Calculated properties

compound  space group  functional  mass per unit volume [g/cm³]  crystal binding energy relative to isolated atoms [eV per atom]
RbMnF4  C2/m  GGA-PBE  3.03  4.15